Calculations on BiNiUO₆ (P-3) with r²SCAN+U yield a mean spins with what they induce (Ni) of 2 μB.
Calculations on GdMgAg (P-62m) with r2SCAN yield a mean Bader charge (Gd) of 1.32 e, a mean Bader charge (Mg) of 1.22 e and a mean Bader charge (Ag) of -2.54 e.
Calculations on DyNiGa₄ (Cmcm) with r2SCAN yield an interband ε2 (3 eV) of 18 and an interband ε2 (5 eV) of 8.0.
With r2SCAN, we obtain for Sc₂Ni₉Al (P4/mmm) an interband ε2 (3 eV) of 15 and an interband ε2 (5 eV) of 8.8.
With r2SCAN, we obtain for TiTa₅Ru₆ (Immm) a wavelength (dip in reflectance) of 550 nm and a reflectance (dip in reflectance) of 54 %.
Calculations on MgNi₂O₄ (I4₁/a) with r²SCAN+U yield a net moment of 0.29 μB/atom.
Calculations on Y₂Ag₃Au₂ (Cmmm) with r2SCAN yield an interband ε2 (3 eV) of 9.2 and an interband ε2 (5 eV) of 6.3.
Calculations on Y₄Ru₂Zn (R-3m) with r2SCAN yield a volume of 22.8 Å³/atom.